Simulation summary

| Formula | System | Functional | Interatomic distance from aluminum to the nitrogen atom of the leaving ligand in the reactant [Å] | Total Wiberg-Mayer bond order to the leaving ligand | k_rel (relaxed force constant) of the bond undergoing dissociation [N/m] | Total Bader charge of the departing ligand in the reactant complex [e] | Electronic dissociation energy to unrelaxed fragments [kJ/mol] |
|---|---|---|---|---|---|---|---|
| gas-phase reaction AlEt3(py) → AlEt3 + pyridine | py: pyridine | PBE0-D3(BJ) | 2.048 | 0.42 | 110 | 0.01 | 147 |
| gas-phase reaction AlMe3(py) → AlMe3 + pyridine | py: pyridine | PBE0-D3(BJ) | 2.057 | 0.41 | 107 | 0.01 | 140 |
| gas-phase reaction AlMe2(NMe2) → AlMe2 + NMe2 | - | PBE0-D3(BJ) | 1.781 | 0.92 | 371 | -0.80 | 393 |
| gas-phase reaction AlH2(NMe2) → AlH2 + NMe2 | - | PBE0-D3(BJ) | 1.771 | 0.98 | 389 | -0.79 | 396 |
| gas-phase reaction AlCl3(NHMe2) → AlCl3 + HNMe2 | - | PBE0-D3(BJ) | 1.992 | 0.42 | 153 | 0.03 | 232 |
| gas-phase reaction AlMeCl2(py) → AlMeCl2 + pyridine | py: pyridine | PBE0-D3(BJ) | 2.010 | 0.43 | 137 | 0.02 | 191 |
| the gas-phase reaction AlF3(NH3) → AlF3 + NH3 | - | PBE0-D3(BJ) | 1.994 | 0.40 | 150 | 0.06 | 206 |
| gas-phase reaction Al(NCO)3 → Al(NCO)2 + NCO | - | PBE0-D3(BJ) | 1.743 | 0.77 | 414 | -0.84 | 518 |
| gas-phase reaction Al(NH2)(NMe2)2 → Al(NMe2)2 + NH2 | - | PBE0-D3(BJ) | 1.772 | 0.90 | 382 | -0.81 | 445 |
| gas-phase reaction AlMe2(NCO) → AlMe2 + NCO | - | PBE0-D3(BJ) | 1.783 | 0.75 | 342 | -0.87 | 534 |
| the gas-phase reaction AlMe2Cl(py) → AlMe2Cl + pyridine | py: pyridine | PBE0-D3(BJ) | 2.036 | 0.42 | 119 | 0.01 | 163 |
| gas-phase reaction AlCl2(NEtMe) → AlCl2 + NEtMe | - | PBE0-D3(BJ) | 1.752 | 0.91 | 421 | -0.76 | 387 |
| gas-phase reaction AlMe2(hmds) → AlMe2 + hmds | hmds: bis(trimethylsilyl)amido | PBE0-D3(BJ) | 1.807 | 0.78 | 312 | -0.82 | 474 |